According to GGA-PBEsol, Ga4BiSb3S8 (space group R-3m) has an energy of mixing from GaBiS2 and GaSbS2 in the R-3m structure of 1.644 meV/atom.